Relaxed structures from a DFT study of interstitial O near the interface of Al2O3 on 4H-SiC(0001)

They can include metastable forms and reference structures, such as a clean host or a free molecule. Learned potentials proposed many of the starting structures, and made any amorphous part.

A periodic cell (Al100C150H8O163Si150, charge +2), relaxed in HSE06:
571
Lattice="10.6706 11.0892 0 -11.5242 11.0892 0 0.2194 0.2714 24.2736" pbc="T T T"
C -3.354 11.879 0.127
C 7.746 11.88 0.119
C -0.777 3.077 0.227
C -3.791 3.739 0.216
C -4.618 6.648 0.229
C 0.428 8.201 0.211
C -5.516 9.621 0.186
C 5.584 9.621 0.158
C -1.204 14.164 0.225
C -4.214 14.828 0.213
C -7.246 15.516 0.174
C 3.85 15.519 0.183
C -5.039 17.736 0.201
C 0.021 19.29 0.199
C -2.818 20.003 0.197
C 0.064 0.09 0.274
C -7.668 7.512 0.28
C 3.423 7.51 0.268
C -2.427 8.905 0.259
C -8.507 10.476 0.27
C 2.576 10.477 0.261
C -0.378 11.172 0.291
C -6.352 12.603 0.324
C 4.74 12.6 0.322
C 2.214 2.332 0.369
C 1.285 5.229 0.368
C -1.644 5.972 0.433
C 1.783 13.417 0.374
C 0.86 16.316 0.366
C -2.066 17.061 0.427
Si 4.734 6.174 0.718
Si 6.937 8.406 0.69
Si -2.496 2.517 0.789
Si -6.361 6.184 0.769
Si -4.211 8.394 0.795
Si 9.011 10.683 0.829
Si -5.044 11.347 0.807
Si 6.054 11.351 0.79
Si -2.922 13.601 0.791
Si -5.917 14.352 0.845
Si 5.175 14.354 0.847
Si 0.459 1.838 0.878
Si -3.373 5.442 0.905
Si 1.691 7.009 0.862
Si -7.178 9.205 0.905
Si 3.906 9.215 0.86
Si -10.218 9.895 0.872
Si 0.863 9.891 0.881
Si -2.106 10.673 0.858
Si 0.026 12.921 0.883
Si -3.795 16.528 0.89
Si 1.282 18.095 0.863
Si 2.63 4.048 0.997
Si -1.193 7.693 0.991
Si -8.036 12.156 0.985
Si 3.057 12.155 0.986
Si 2.205 15.136 1.002
Si -1.596 18.783 0.964
Si -0.399 4.734 1.055
Si -0.819 15.82 1.051
C 6.988 8.456 2.597
C -2.502 2.516 2.724
C -6.364 6.218 2.708
C 4.74 6.229 2.693
C -4.197 8.434 2.717
C 9.045 10.673 2.733
C -5.06 11.384 2.729
C 6.039 11.378 2.724
C -2.929 13.607 2.728
C 0.497 1.805 2.775
C 2.621 4.028 2.849
C -3.371 5.465 2.792
C 1.744 6.962 2.781
C -1.223 7.701 2.848
C -7.207 9.202 2.78
C 3.9 9.192 2.766
C -10.175 9.923 2.768
C 0.915 9.917 2.779
C -2.08 10.663 2.758
C -8.051 12.147 2.83
C 3.045 12.13 2.836
C 0.06 12.885 2.781
C -5.925 14.364 2.759
C 5.171 14.35 2.754
C -3.795 16.558 2.789
C 1.33 18.049 2.771
C -1.621 18.795 2.823
C -0.384 4.736 2.888
C 2.187 15.104 2.85
C -0.809 15.824 2.884
Si 5.267 7.967 3.015
Si 7.346 10.181 3.324
Si -1.22 1.31 3.38
Si -2.109 4.23 3.431
Si -5.084 4.991 3.388
Si 3.035 5.759 3.408
Si -2.947 7.199 3.408
Si -5.915 7.942 3.359
Si -8.906 8.685 3.406
Si 2.176 8.68 3.405
Si -0.808 9.435 3.417
Si -3.788 10.156 3.378
Si -6.755 10.906 3.415
Si 4.344 10.9 3.413
Si -9.766 11.645 3.414
Si 1.321 11.641 3.42
Si -1.661 12.386 3.395
Si -4.635 13.112 3.366
Si 6.462 13.116 3.362
Si -7.614 13.874 3.436
Si 3.482 13.87 3.435
Si -2.527 15.314 3.429
Si -5.507 16.085 3.387
Si 2.622 16.84 3.414
Si -0.352 17.558 3.449
Si -3.327 18.284 3.357
Si -1.208 20.531 3.4
Si 0.908 3.51 3.458
Si 0.045 6.472 3.464
Si 0.481 14.592 3.46
O 5.685 8.087 4.756
C 7.348 10.196 5.245
C -1.223 1.312 5.283
C 0.894 3.501 5.335
C -2.104 4.237 5.317
C 2.982 5.714 5.314
C 0.031 6.463 5.341
C -2.954 7.204 5.3
C -5.927 7.941 5.269
C -8.908 8.68 5.3
C 2.119 8.676 5.31
C -0.827 9.435 5.307
C -3.801 10.159 5.279
C -6.777 10.902 5.302
C 4.315 10.879 5.314
C -9.767 11.642 5.304
C 1.32 11.64 5.312
C -1.665 12.389 5.297
C -4.65 13.118 5.277
C 6.445 13.105 5.271
C -7.63 13.863 5.322
C 3.468 13.858 5.319
C 0.477 14.592 5.336
C -2.529 15.334 5.316
C -5.525 16.101 5.3
C 5.586 16.076 5.287
C 2.619 16.822 5.307
C -0.352 17.548 5.325
C -3.312 18.285 5.267
C -1.215 20.528 5.293
C 4.746 7.824 5.641
Si 0.478 1.776 5.938
Si -3.381 5.481 5.925
Si -1.256 7.706 5.935
Si -4.231 8.438 5.92
Si 7.168 8.523 5.92
Si -7.2 9.172 5.922
Si -10.176 9.915 5.928
Si 0.85 9.936 5.948
Si -2.109 10.667 5.924
Si 9.056 10.693 5.909
Si -5.074 11.388 5.918
Si 6.027 11.393 5.918
Si -8.059 12.126 5.93
Si 3.021 12.148 5.938
Si 0.038 12.873 5.944
Si -2.953 13.608 5.932
Si 8.143 13.608 5.925
Si -5.919 14.338 5.932
Si 5.178 14.356 5.921
Si 2.186 15.099 5.941
Si -0.808 15.825 5.944
Si -3.798 16.57 5.929
Si 4.321 17.314 5.925
Si 1.349 18.047 5.944
Si -1.6 18.792 5.918
Si 2.586 3.966 5.955
Si -0.399 4.732 5.951
Si 1.713 6.949 5.97
Si 4.644 6.023 6.074
Si 3.696 9.296 6.073
C 6.807 8.421 7.737
C 0.469 1.771 7.819
C 2.598 3.991 7.837
C -0.393 4.732 7.83
C -3.372 5.486 7.805
C 1.737 6.946 7.845
C -1.248 7.708 7.809
C -4.236 8.437 7.805
C -7.214 9.174 7.815
C 0.885 9.91 7.829
C -2.106 10.663 7.807
C 8.997 10.66 7.789
C -5.087 11.385 7.801
C 6.008 11.382 7.793
C -8.068 12.131 7.812
C 3.022 12.135 7.819
C 0.043 12.868 7.825
C -2.963 13.611 7.818
C 8.135 13.604 7.81
C -5.925 14.355 7.818
C 5.177 14.357 7.806
C 2.181 15.094 7.824
C -0.815 15.827 7.823
C -3.801 16.578 7.801
C 4.315 17.313 7.812
C 1.327 18.038 7.825
C -1.666 18.795 7.79
C 0.477 20.992 7.81
C 4.705 6.182 7.908
C 3.827 9.194 7.912
Si -0.827 2.998 8.44
Si -1.673 5.987 8.45
Si -2.536 8.935 8.445
Si 8.586 8.937 8.425
Si -0.399 11.14 8.448
Si -3.397 11.881 8.447
Si 7.704 11.882 8.439
Si -6.356 12.619 8.434
Si 4.736 12.636 8.43
Si -1.252 14.094 8.441
Si 3.894 15.588 8.442
Si -2.09 17.074 8.443
Si -0.803 22.217 8.436
Si 1.309 5.214 8.479
Si -4.647 6.711 8.456
Si 3.419 7.441 8.512
Si 0.447 8.181 8.469
Si -5.51 9.661 8.461
Si 5.565 9.681 8.462
Si -8.491 10.409 8.455
Si 2.557 10.447 8.515
Si -9.347 13.351 8.461
Si 1.751 13.376 8.457
Si -4.222 14.862 8.466
Si 6.877 14.868 8.458
Si -7.224 15.536 8.503
Si 0.896 16.316 8.464
Si -5.083 17.774 8.458
Si 3.033 18.539 8.456
Si 0.048 19.268 8.45
C -0.84 2.983 10.315
C -1.653 6.004 10.316
C -4.643 6.706 10.336
C -2.539 8.942 10.319
C 8.548 8.937 10.289
C -0.385 11.121 10.327
C -3.42 11.876 10.339
C 7.677 11.872 10.326
C -6.359 12.639 10.301
C 4.738 12.642 10.297
C -1.266 14.079 10.316
C 3.894 15.579 10.333
C -2.082 17.093 10.306
C -5.077 17.8 10.327
C 3.018 18.533 10.349
C 0.043 19.252 10.336
C -0.81 22.201 10.311
C 1.314 5.202 10.378
C 3.433 7.442 10.386
C 0.467 8.166 10.356
C -5.524 9.654 10.361
C 5.571 9.653 10.35
C -8.499 10.423 10.355
C 2.583 10.439 10.396
C -9.341 13.364 10.366
C 1.76 13.376 10.362
C -4.216 14.893 10.377
C 6.888 14.889 10.369
C -7.213 15.563 10.375
C 0.888 16.296 10.367
Si 0.457 1.757 10.903
Si -0.429 4.724 10.945
Si -2.116 10.659 10.916
Si 8.984 10.66 10.899
Si 0.035 12.857 10.907
Si -2.98 13.596 10.907
Si 8.115 13.594 10.9
Si -5.909 14.345 10.944
Si 5.189 14.36 10.921
Si -0.851 15.816 10.942
Si 4.327 17.312 10.943
Si -1.679 18.812 10.948
Si 0.47 20.968 10.95
Si 2.603 3.994 10.975
Si -3.325 5.548 11.037
Si 4.751 6.216 10.961
Si 1.726 6.918 10.993
Si -1.26 7.725 10.968
Si -4.237 8.423 10.998
Si 6.856 8.425 10.99
Si -7.23 9.165 10.958
Si 3.86 9.172 10.973
Si 0.882 9.883 10.977
Si -5.133 11.379 10.983
Si 5.964 11.385 10.977
Si -8.045 12.151 10.966
Si 3.05 12.17 10.979
Si 2.192 15.099 10.952
Si -3.752 16.641 11.033
Si 1.316 18.012 10.968
H 0.477 1.706 12.376
H 4.752 6.198 12.449
H 0.065 12.812 12.38
H 4.299 17.285 12.432
O -0.541 4.66 12.524
O -2.033 10.738 12.545
O 9.062 10.735 12.528
O -0.982 15.753 12.52
O 2.761 4.01 12.649
O 1.811 6.871 12.648
O -1.367 7.9 12.617
O -4.202 8.291 12.593
O 6.899 8.307 12.583
O -7.353 9.256 12.606
O 3.761 9.264 12.615
O 0.867 9.67 12.614
O -5.359 11.426 12.608
O 5.735 11.418 12.598
O -7.897 12.244 12.638
O 3.206 12.262 12.649
O -3.094 13.539 12.565
O 8 13.523 12.557
O -5.918 14.274 12.608
O 5.188 14.286 12.589
O 2.356 15.114 12.628
O -3.562 16.836 12.649
O 1.397 17.967 12.626
O -1.796 19.002 12.591
O 0.45 20.766 12.588
O -3.118 5.723 12.66
Al -6.856 10.823 13.48
Al 4.239 10.831 13.48
Al -3.427 18.529 13.546
Al -3.004 7.431 13.558
Al -7.517 13.983 13.575
Al 3.607 14.011 13.559
Al -1.733 4.099 13.68
Al 1.981 8.473 13.703
Al -0.941 9.425 13.702
Al 9.132 12.131 13.744
Al -2.154 15.159 13.681
Al 1.577 19.576 13.674
Al -1.357 20.524 13.683
Al -1.962 12.119 13.763
Al -4.621 13.455 13.765
Al 6.482 13.465 13.761
Al 2.126 16.51 13.938
Al 2.543 5.409 13.958
O -0.773 2.612 14.134
O -1.187 13.687 14.135
O -0.624 11.105 14.416
O 10.48 11.119 14.391
O -3.352 3.779 14.585
O -2.414 8.908 14.617
O -8.385 10.144 14.591
O 2.703 10.13 14.601
O -3.571 12.117 14.604
O 7.526 12.118 14.595
O -6.386 13.037 14.643
O 4.726 13.059 14.637
O -3.78 14.865 14.586
O -2.83 20.001 14.603
O 3.927 4.387 14.738
O 2.864 7.076 14.734
O 3.51 15.488 14.727
O 2.446 18.172 14.719
O 0.458 8.752 14.79
O 0.042 19.855 14.766
Al 1.084 11.047 14.889
Al -10.007 11.057 14.871
O -9.499 12.772 14.87
O 1.595 12.755 14.895
O 1.256 4.547 14.97
O 0.84 15.632 14.955
Al 0.699 2.799 15.062
O -1.329 5.22 15.062
O -5.952 10.463 15.136
O 5.13 10.491 15.143
Al 0.281 13.883 15.069
O -1.75 16.291 15.058
O -3.471 6.819 15.241
O -3.885 17.912 15.231
Al -3.146 5.14 15.731
Al -3.56 16.233 15.723
Al -4.417 11.177 15.779
Al 6.681 11.189 15.776
Al 0.136 5.488 15.994
Al -0.281 16.572 15.981
Al -7.28 9.617 16.063
Al 3.809 9.621 16.07
Al -2.952 8.381 16.224
Al 4.317 12.463 16.24
Al -3.37 19.477 16.212
Al -6.781 12.465 16.253
Al -7.082 15.479 16.424
Al 4.018 15.481 16.414
Al 2.838 7.163 16.492
Al 2.413 18.252 16.478
O -0.141 2.391 16.638
O 0.975 6.886 16.64
Al 0.37 8.613 16.617
O -10.514 10.682 16.612
O 0.576 10.675 16.63
O -0.571 13.481 16.641
O 0.548 17.977 16.618
Al -0.051 19.705 16.594
O -6.574 8.009 16.824
O 4.524 8.013 16.817
O -8.793 8.883 16.832
O -5.295 15.464 16.758
O 5.807 15.466 16.754
O 2.303 8.884 16.856
O -3.732 10.014 16.899
O 7.364 10.017 16.886
O -5.121 12.469 16.895
O 5.975 12.472 16.895
O -7.628 11.12 17.023
O 3.463 11.126 17.031
O -7.473 13.86 17.141
O 3.626 13.862 17.128
O -1.817 19.55 17.145
O -1.397 8.454 17.158
O -2.212 5.067 17.324
O 3.254 5.535 17.268
O -2.636 16.165 17.322
O 2.828 16.623 17.258
Al 0.236 0.946 17.565
O 0.343 4.702 17.645
Al -0.199 12.037 17.573
O -0.077 15.792 17.636
O -3.807 7.448 17.716
Al -4.672 14.036 17.69
Al 6.424 14.038 17.694
O -4.231 18.543 17.703
Al -1.061 3.568 17.756
Al -1.487 14.663 17.755
Al -9.179 10.438 17.85
Al 1.913 10.444 17.863
O -2.993 13.719 18.091
O 8.103 13.714 18.091
Al -5.47 7.785 18.199
Al 5.632 7.787 18.188
Al 1.878 5.169 18.412
Al -2.457 6.481 18.363
O -9.679 12.181 18.381
O 1.412 12.19 18.387
Al 1.457 16.257 18.407
Al -2.874 17.586 18.356
O -1.445 11.226 18.549
O 9.654 11.222 18.533
O 0.576 9.064 18.629
Al -8.249 13.199 18.58
Al 2.85 13.202 18.568
O 0.161 20.16 18.611
Al -3.969 10.314 18.683
Al 7.123 10.316 18.671
O -5.546 9.482 18.89
O 5.544 9.486 18.879
Al -1.204 9.068 18.977
Al -1.62 20.182 18.967
O -0.464 2.611 19.236
O 2.375 3.555 19.202
O -0.893 13.707 19.239
O 1.953 14.644 19.199
O -8.387 9.977 19.334
O -1.281 7.242 19.428
O 2.693 9.994 19.355
Al 8.725 12.546 19.396
Al -2.375 12.552 19.402
O -5.353 14.549 19.358
O 5.739 14.552 19.359
O -1.7 18.347 19.422
O -5.738 6.461 19.513
O 5.365 6.458 19.5
O -6.924 12.276 19.483
O 4.172 12.281 19.479
O -2.903 9.309 19.621
O 8.188 9.307 19.601
O -4.154 11.903 19.556
O 6.944 11.9 19.554
O 1.695 6.432 19.685
Al -6.785 10.469 19.668
Al 4.305 10.474 19.657
O 1.273 17.519 19.677
O -2.965 5.517 19.772
Al 1.778 8.415 19.836
O -3.385 16.622 19.767
Al 1.356 19.511 19.831
Al -4.622 5.119 19.944
Al -5.039 16.206 19.929
Al 1.012 2.84 20.114
Al 0.589 13.923 20.11
Al -5.597 13.135 20.448
Al 5.493 13.14 20.449
O -7.733 8.114 20.629
O 3.378 8.122 20.608
Al -1.671 6.293 20.927
Al -2.085 17.393 20.919
O -1.307 20.805 20.922
Al 4.429 6.88 21.031
O -0.887 9.695 20.981
O -9.997 12.462 21.042
Al -6.667 6.886 21.053
O 1.089 12.459 21.055
O 0.681 4.178 21.2
O -1.908 12.247 21.208
O 9.195 12.244 21.202
O 0.261 15.263 21.196
Al 1.503 5.812 21.425
Al -2.583 9.189 21.416
Al 8.536 9.199 21.386
O -6.586 10.319 21.433
O 4.509 10.326 21.425
Al 1.091 16.894 21.418
O 1.371 9.081 21.524
Al -0.372 11.355 21.502
Al 10.739 11.354 21.487
O 0.946 20.206 21.517
O 3.427 5.473 21.608
O -7.098 13.643 21.611
O 3.997 13.643 21.613
O 3.001 16.558 21.61
O -0.077 6.84 21.74
O -2.815 7.402 21.722
O -0.485 17.935 21.729
O -3.227 18.505 21.723
O -4.654 5.146 21.785
O 5.723 7.867 21.844
O -4.316 13.43 21.794
O 6.777 13.428 21.792
O -5.071 16.233 21.772
O -5.373 7.871 21.859
O -1.852 4.696 22.023
Al -8.064 9.329 22.041
Al 3.029 9.33 22.024
O -3.833 10.358 21.978
O 7.279 10.351 21.971
O -2.271 15.794 22.02
Al -8.536 12.531 22.13
Al 2.56 12.536 22.127
Al -3.268 12.03 22.38
Al 7.833 12.033 22.367
Al -3.442 3.958 22.518
Al -0.016 8.531 22.52
Al -5.35 9.591 22.49
Al 5.752 9.591 22.457
Al -3.86 15.047 22.512
Al -4.632 17.868 22.54
Al -0.408 19.61 22.516
Al -4.213 6.784 22.571
Al -7.579 15.149 22.608
Al 3.522 15.153 22.62
Al -0.258 4.218 22.738
Al -0.678 15.303 22.733
O -8.321 10.966 23.049
O 2.763 10.965 23.043
O -7.56 8.068 23.148
O 3.53 8.072 23.139
O -1.742 9.144 23.139
O -11.105 11.476 23.139
O -2.11 20.268 23.093
O 2.62 2.816 23.192
O 1.229 5.263 23.233
O -0.037 11.431 23.154
O 2.192 13.901 23.197
O 0.802 16.35 23.229
H -6.158 12.874 23.504
H 4.928 12.87 23.502
H -1.371 6.291 23.619
H -1.798 17.369 23.612
